Within DFT-PBEsol, Ba2HfS4 (space group I4/mmm) (-0.75% biaxial strain in the (001) plane) (remark: doubtful) is found to have a static permittivity of 38.

Within DFT-r2SCAN, NaK2RbBr4 (space group P2/m) (biaxially strained by +1.5% in the (001) plane) is found to have a static permittivity of 7.

Within DFT (LDA), AlSiCN (space group P3m1) (+1.2% biaxial strain in the (0001) plane) is found to have a static permittivity of 10.

Within DFT-PBEsol, CdAlGaSe3Te (space group P1) (+3% biaxial strain in the (100) plane, other dimensions held) is found to have a static permittivity of 11.

Within DFT-PBEsol, Cu2ScAlSe4 (space group I-42m) (+1.5% biaxial strain in the (001) plane, other dimensions held) (remark: doubtful) is found to have a static permittivity of 11.

Within DFT-r2SCAN, MgIn2Se4 (magnesium indium selenide) (space group I-4) is found to have a static permittivity of 9.

RhLiRbCsBr6 (space group P3m1) (biaxially strained by +1.5% in the (11-20) plane) was studied in DFT-r2SCAN, where its static permittivity equals 8.

Within DFT-r2SCAN, Al2GaIn2N5 (space group R3m) (+2% [1-100] uniaxial strain) (remark: doubtful) is found to have a static permittivity of 10.

Within DFT-PBEsol, AuKRbAs (space group P21/m) ((010)-plane biaxial strain: -2.25%, cell clamped out of plane) (remark: doubtful) is found to have a static permittivity of 12.

Pt2Cs4S2TeSe (space group Cm) was studied in DFT (LDA) (remark: doubtful), where its static permittivity equals 10.

Within DFT-PBEsol, MgHg2PbS4 (space group I-4) is found to have a static permittivity of 15.

Within DFT-PBEsol, OsSrRb2O6 (space group Fm-3m) (remark: doubtful) is found to have a static permittivity of 16.

HfSiGe2O8 (space group Cmmm) was studied in DFT-PBEsol, where its static permittivity equals 28.

Within DFT-r2SCAN, CaSrRbO6I (space group R3) (at p = 5 GPa) is found to have a static permittivity of 9.

ordered In0.4Al0.6N (space group R3m) ((0001)-plane biaxial strain: +2%, cell clamped out of plane) was studied in DFT-PBEsol (remark: doubtful), where its static permittivity equals 11.

Within DFT-PBEsol, Na2SeO4 (space group I-42m) is found to have a static permittivity of 4.